Q: What does r²SCAN with semicore states give for a Ga atom (bonded to 5 O at 1.84 to 2.08 Å) in amorphous InGaZnO4 (defect-free, quenched sample 6) (remark: such values missed their lab check; a learned potential made the glass)?
A: The C_Q(⁷¹Ga) is 14.5 MHz.

Task: estimate the HSE06 on r²SCAN geometries result for a Ga atom (bonded to 5 O; 3.32 Å from the defect) at interstitial H (charge -1; as H on metal; nearest metals Ga at 1.5 Å, Ga at 3.0 Å, Ga at 3.1 Å, Ga at 3.1 Å and Ga at 3.2 Å) in Ga2O3 in the amorphous phase (remark: such values missed their lab check; a learned potential made the glass; usually not the lowest form at this charge).
Answer: C_Q(⁷¹Ga) 14.8 MHz

Q: What does HSE06 on r²SCAN geometries give for a Ga atom (bonded to 5 O; 2.27 Å from the defect) at interstitial H (charge +1; as a hydroxyl; nearest metals Ga at 2.3 Å, Ga at 2.4 Å, Ga at 2.5 Å, In at 3.1 Å and In at 3.2 Å) in amorphous InGaO_x (In/Ga = 1/5) (remark: such values missed their lab check; a learned potential made the glass)?
A: The C_Q(⁷¹Ga) is -28.3 MHz.

Q: What does r²SCAN give for a Ga atom (bonded to 6 O; to 5 O without the defect; 3.53 Å from the defect) at interstitial H (charge -1; as a hydroxyl; nearest metals Ga at 2.4 Å, Ga at 2.4 Å, Ga at 2.4 Å, Ga at 2.5 Å and Ga at 2.8 Å) in amorphous oxide with a metal composition of In:Ga:Zn = 1:4:1 (remark: such values missed their lab check; a learned potential made the glass; it may ionize in a larger cell; metals trap two of the electrons, and in HSE06 such forms are almost never as stable as charge +1)?
A: The C_Q(⁷¹Ga) is -14.8 MHz and the electric field gradient asymmetry parameter is 0.03.

Q: What does HSE06 on r²SCAN geometries give for a Ga atom (bonded to 4 O; 2.68 Å from the defect) at an O vacancy holding one H (charge +1; as H on metal; the missing O was bonded to 1 In, 1 Ga and 2 Zn; nearest metals In at 2.0 Å, Zn at 2.3 Å, Zn at 2.4 Å, Ga at 2.7 Å and Zn at 3.5 Å) in amorphous oxide with a metal composition of In:Ga:Zn = 1:1:2 (remark: such values missed their lab check; a learned potential made the glass; includes a lasting rearrangement of the glass)?
A: The C_Q(⁷¹Ga) is 26.0 MHz.

Q: What does r²SCAN give for a Ga atom (bonded to 4 O; 3.47 Å from the defect) at an O vacancy holding one H (charge +1; as H on metal; the missing O was bonded to 3 In and 1 Zn; nearest metals In at 1.9 Å, In at 2.2 Å, In at 2.3 Å, Ga at 3.5 Å and Zn at 3.5 Å) in amorphous oxide with a metal composition of In:Ga:Zn = 2:1:1 (remark: such values missed their lab check; a learned potential made the glass; includes a lasting rearrangement of the glass; the sign means little, as η is near 1)?
A: The C_Q(⁷¹Ga) is -5.8 MHz and the electric field gradient asymmetry parameter is 0.97.

Q: What does r²SCAN give for a Ga atom (bonded to 4 O; to 5 O without the defect; 2.99 Å from the defect) at an O vacancy holding two H (charge +2; as one H on metal and a hydroxyl; the missing O was bonded to 3 Ga; nearest metals Ga at 1.6 Å, Ga at 2.0 Å, Ga at 2.7 Å, Ga at 3.4 Å and Ga at 3.4 Å) in amorphous Ga-Zn oxide (Ga:Zn = 2:1) (remark: such values missed their lab check; a learned potential made the glass; includes a lasting rearrangement of the glass; the sign means little, as η is near 1)?
A: The C_Q(⁷¹Ga) is -15.9 MHz and the electric field gradient asymmetry parameter is 0.91.

Q: What does LAK on r²SCAN geometries give for a Ga atom (bonded to 4 O; to 5 O without the defect; 2.85 Å from the defect) at an O vacancy (charge 0; the missing O was bonded to 2 In and 1 Ga; nearest metals In at 1.6 Å, In at 1.8 Å, Ga at 2.8 Å, In at 3.2 Å and In at 3.9 Å) in amorphous oxide with a metal composition of In:Ga:Zn = 4:1:1 (remark: such values missed their lab check; a learned potential made the glass; includes a lasting rearrangement of the glass)?
A: The C_Q(⁷¹Ga) is 26.2 MHz.

Task: estimate the r²SCAN result for a Ga atom (bonded to 4 O; 3.73 Å from the defect) at an O vacancy holding one H (charge -1; as H on metal; the missing O was bonded to 1 In and 2 Zn; nearest metals Zn at 1.9 Å, Zn at 1.9 Å, In at 2.5 Å, Zn at 3.0 Å and Ga at 3.1 Å) in amorphous oxide with a metal composition of In:Ga:Zn = 1:1:4 (remark: such values missed their lab check; a learned potential made the glass; metals trap two of the electrons, and in HSE06 such forms are almost never as stable as charge +1; includes a lasting rearrangement of the glass).
Answer: C_Q(⁷¹Ga) -13.6 MHz and electric field gradient asymmetry parameter 0.54

Q: What does r²SCAN give for a Ga atom (with a share of the trapped electrons; neighbours O at 1.98, 1.99 and 2.02 Å; nearest metal Zn at 2.50 Å; 1.62 Å from the defect) at an O vacancy holding one H (charge -1; as H on metal; the missing O was bonded to 1 In, 1 Ga and 2 Zn; nearest metals Zn at 1.4 Å, Ga at 1.6 Å, Zn at 2.3 Å, In at 2.4 Å and Ga at 3.4 Å) in amorphous oxide with a metal composition of In:Ga:Zn = 1:3:2 (remark: such values missed their lab check; a learned potential made the glass; it may ionize in a larger cell; metals trap two of the electrons, and in HSE06 such forms are almost never as stable as charge +1)?
A: The C_Q(⁷¹Ga) is -27.5 MHz and the electric field gradient asymmetry parameter is 0.65.

Q: What does LAK on r²SCAN geometries give for a Ga atom (neighbours O at 1.89, 1.90, 2.02 and 2.02 Å; H at 1.68 Å; nearest metal Zn at 2.72 Å; 1.68 Å from the defect) at interstitial H (charge -1; as H on metal; nearest metals Ga at 1.7 Å, Zn at 2.0 Å, Zn at 2.4 Å, Zn at 2.8 Å and Zn at 3.2 Å) in amorphous oxide with a metal composition of In:Ga:Zn = 2:1:3 (remark: such values missed their lab check; a learned potential made the glass; usually not the lowest form at this charge)?
A: The C_Q(⁷¹Ga) is 26.4 MHz and the electric field gradient asymmetry parameter is 0.37.

Task: estimate the LAK on r²SCAN geometries result for a Ga atom (bonded to 4 O at 1.80 to 1.87 Å) in amorphous oxide with a metal composition of In:Ga:Zn = 2:2:1 (melt-quench model no. 4, without defects) (remark: such values missed their lab check; a learned potential made the glass).
Answer: C_Q(⁷¹Ga) 13.7 MHz

Task: estimate the LAK on r²SCAN geometries result for a Ga atom (bonded to 5 O; 3.55 Å from the defect) at interstitial H (charge -1; as H on metal; nearest metals In at 1.8 Å, In at 2.0 Å, In at 3.0 Å, Ga at 3.0 Å and Zn at 3.2 Å) in amorphous oxide with a metal composition of In:Ga:Zn = 2:1:2 (remark: such values missed their lab check; a learned potential made the glass; usually not the lowest form at this charge).
Answer: C_Q(⁷¹Ga) 12.2 MHz

Task: estimate the LAK on r²SCAN geometries result for a Ga atom (bonded to 4 O; 3.86 Å from the defect) at an O vacancy holding two H (charge +2; as one H on metal and a hydroxyl; the missing O was bonded to 4 Zn; nearest metals Zn at 2.1 Å, Zn at 2.2 Å, Zn at 2.3 Å, Zn at 2.8 Å and Zn at 3.7 Å) in amorphous GaZnO_x (Ga/Zn = 1/5) (remark: such values missed their lab check; a learned potential made the glass).
Answer: C_Q(⁷¹Ga) -16.5 MHz

Q: What does LAK on r²SCAN geometries give for a Ga atom (bonded to 4 O; to 5 O without the defect; 3.30 Å from the defect) at interstitial H (charge -1; as a hydroxyl; nearest metals Ga at 2.5 Å, In at 2.7 Å, Ga at 2.8 Å, In at 3.1 Å and Ga at 3.3 Å) in amorphous InGaO_x (In/Ga = 1/1) (remark: such values missed their lab check; a learned potential made the glass; it may ionize in a larger cell; metals trap two of the electrons, and in HSE06 such forms are almost never as stable as charge +1; includes a lasting rearrangement of the glass)?
A: The C_Q(⁷¹Ga) is -15.8 MHz.

Q: What does LAK on r²SCAN geometries give for a Ga atom (bonded to 4 O at 1.84 to 1.88 Å) in amorphous oxide with a metal composition of In:Ga:Zn = 1:3:6 (melt-quench model no. 3, without defects) (remark: such values missed their lab check; a learned potential made the glass)?
A: The C_Q(⁷¹Ga) is 11.1 MHz.

Task: estimate the HSE06 on r²SCAN geometries result for a Ga atom (neighbours O at 1.87, 1.88, 1.91 and 2.08 Å; H at 1.77 Å; nearest metal In at 3.11 Å; 1.77 Å from the defect) at interstitial H (charge -1; as H on metal; nearest metals Ga at 1.8 Å, In at 1.8 Å, Zn at 2.9 Å, In at 3.0 Å and In at 3.3 Å) in amorphous oxide with a metal composition of In:Ga:Zn = 3:1:2 (remark: such values missed their lab check; a learned potential made the glass; usually not the lowest form at this charge).
Answer: C_Q(⁷¹Ga) 19.8 MHz and electric field gradient asymmetry parameter 0.28

Task: estimate the r²SCAN result for a Ga atom (bonded to 4 O and 1 H; to 5 O without the defect; 1.85 Å from the defect) at an O vacancy holding two H (charge +2; as one H on metal and a hydroxyl; the missing O was bonded to 4 Ga; nearest metals Ga at 1.8 Å, Ga at 2.0 Å, Ga at 2.2 Å, Ga at 2.2 Å and Ga at 3.3 Å) in amorphous InGaO_x (In/Ga = 1/2) (remark: such values missed their lab check; a learned potential made the glass).
Answer: C_Q(⁷¹Ga) -16.6 MHz and electric field gradient asymmetry parameter 0.73